Within r²SCAN+rVV10, the (111) antifluorite dimagnesium stannide surface (slab thickness = 3.9 Å) is found to have a calculated band gap of 0.61 eV. In experiments on bulk Mg2Sn (Fm-3m), the band gap is 0.36 eV (indirect). Within PBE, La2Pt3AuSn4 intermetallic (Amm2) is found to have a calculated band gap of 0.00 eV. the (100) orthorhombic zinc(II) chloride surface (slab thickness = 12.8 Å) was studied in PET-OMat-S+D3(BJ) (machine-learned potential), where its surface energy equals 0.39 J/m2. the (010) Nb4CN surface (P21/m) (slab thickness = 9.3 Å) was studied in PBEsol, where its surface energy equals 3.14 J/m2.